formula, space group, method, energy of mixing from Al2BNP2 and Al2BNAs2 in the Cm structure [meV/atom]
monoclinic Al₂BNAsP, #8, DFT-r2SCAN, -4.913